At the DFT (r2SCAN) level, interstitial B at the metastable form of the coincidence interface of RuAl(110) with O-terminated α-quartz SiO2(0001) (one solute atom per 1.26 nm², matched at 10:6 surface cells, rotated by 0°, SiO2 strained by 1.1% and -1%) (remark: not checked against measurements; an idealized interface, with no sites tried inside the SiO2; the partner has distorted; the clean interface may be only metastable; may not be fully relaxed; the host has moments that may be an artifact; the interface was relaxed in a higher electronic state; the conductor would break within itself first; the fracture surfaces are metastable; the bare oxygen-rich face may have a lower form) shows a free surface segregation energy, bulk RuAl interstitial site → RuAl fracture surface (negative when surface-bound) of -1.78 eV.